Computed values

compound, symmetry, case, functional, remark, result
gaseous WMe6, -, -, PBE0-D3(BJ), -, shortest W-C distance (centre to ligand) 2.118 Å; longest W-C distance (centre to ligand) 2.168 Å; intrinsic atomic orbital charge on the central W 1.52 e; Bader charge on the central W 2.17 e
gaseous [WEt5]2, -, -, PBE0-D3(BJ), a ground state's spin is unsure, shortest W-C distance (centre to ligand) 2.101 Å; longest W-C distance (centre to ligand) 2.150 Å; intrinsic atomic orbital charge on the central W 1.23 e; Bader charge on the central W 1.87 e; distance between the two central atoms 5.399 Å
tungsten carbide, #187, "WC-type structure, in tension along [2-1-10], other stresses relaxed", r2SCAN meta-GGA, -, "shortest W-C distance (among the unstrained crystal's neighbours, at the highest stress) 2.13 Å; longest W-C distance (among the unstrained crystal's neighbours, at the highest stress) 2.39 Å"
gaseous WCp(CO)2(NO), -, -, PBE0-D3(BJ), -, shortest W-C distance (centre to ligand) 1.973 Å; longest W-C distance (centre to ligand) 2.364 Å; W-N distance (centre to ligand) 1.808 Å; intrinsic atomic orbital charge on the central W 0.64 e; Bader charge on the central W 1.64 e
gaseous W(CO)5(NH3)⁺, -, "doublet, cation of: amminepentacarbonyltungsten", ωB97X-D3(BJ), -, shortest W-C distance (center to ligand) 2.058 Å; longest W-C distance (center to ligand) 2.097 Å; W-N distance 2.293 Å; smallest C-W-C angle 84 degrees; largest C-W-C angle 179 degrees; smallest C-W-N angle 90 degrees
gaseous W(CO)3(N2)⁻, -, "doublet, anion of: tricarbonyl(dinitrogen)tungsten", ωB97X-D3(BJ), -, shortest W-C distance (center to ligand) 1.918 Å; longest W-C distance (center to ligand) 1.945 Å; W-N distance (center to ligand) 2.099 Å; smallest C-W-C angle 84 degrees; largest C-W-C angle 85 degrees; smallest C-W-N angle 118 degrees